MgZnS2 (Pmc21), -3.6% uniaxial strain along [010], other dimensions held; HSE06+BSE; refractive index at 589 nm with excitons: 2.396
orthorhombic MnFe$_{8}$Pt$_{2}$Pd (Amm2); r2SCAN+rVV10 (remark: not the ground state); spin polarisation near the Fermi level: -64.51 %; largest spin moment on one atom: 3.851 μB
cubic ScHfGa$_{4}$ (F-43m); PBEsol; calculated band gap: 0.0 eV
rhombohedral BiInK₂I₆ (#146); MS2 (remark: doubtful: it includes the strain energy of another functional's geometry); formation energy: -1.0 eV per atom
tetragonal LiHg$_{2}$TlS$_{4}$ (I-42m); HSE06; calculated band gap: 1.4 eV
tetragonal RuPt$_{4}$Zn (P4/mmm); HSE06; elastic constant C33: 344.3 GPa; elastic constant C44: 110.8 GPa; Poisson's ratio (Hill average): 0.315; longitudinal speed of sound in a polycrystal: 4.675 km/s; transverse speed of sound in a polycrystal: 2.428 km/s; elastic Debye temperature: 331.7 K
hexagonal Ba$_{5}$Al$_{6}$ (P-6m2); PET-OMat-S (machine-learned potential); bulk modulus: 26 GPa
rhombohedral KFeO$_{3}$ (R-3); SOGGA; magnetic moment: 0.0 μB per atom
tetragonal VS (I4$_{1}$md), in the unit cell of NbS; MACE-MPA-0 (machine-learned potential); shear modulus (Hill average): 38.61 GPa; Young's modulus (Hill average): 82.82 GPa; elastic constant C11: 106.2 GPa; elastic constant C12: -4.44 GPa; elastic constant C13: -0.28 GPa; elastic constant C33: 88.89 GPa
monoclinic Ga$_{6}$As$_{3}$P$_{2}$Sb (Cm), uniaxial strain ∥ [001]: +1%; r2SCAN; lattice constant a: 6.952 Å; lattice constant b: 12.00 Å; lattice constant c: 7.076 Å; density: 4.937 g/cm³; mean distance to the nearest neighbour: 2.426 Å; shortest distance from As to its first shell of neighbours: 2.359 Å
rhombohedral AlSCl (R3m), uniaxial strain ∥ [11-20]: +1.6%; rev-vdW-DF2; median energy of the optical transitions: 7.559 eV; energy relative to the unstrained cell: 1.344 meV/atom; uniaxial stress, positive in tension: 1.207 GPa
orthorhombic Y$_{4}$BSeS$_{2}$ (Imma), ordered Imma structure with 62% unlike-atom pairs; HSE06 (remark: doubtful: it includes the strain energy of another functional's geometry); energy relative to the Cmmm order: 106.3 meV/atom
rhombohedral WRu$_{2}$Co (R-3m); PBEsol; formation energy: 0.2 eV per atom
rhombohedral In$_{3}$GaBSb$_{5}$ (R3m); r2SCAN; density of states within about 0.2 eV of the Fermi level: 0.067 states/eV per atom
CaSnTeO6 (P312), +3% uniaxial strain along [1-100]; HSE06; volume: 14 Å³ per atom
trigonal In$_{6}$N$_{4}$PAs (P3m1), at 6 gigapascals; vdW-DF-C09; volume: 18 Å³ per atom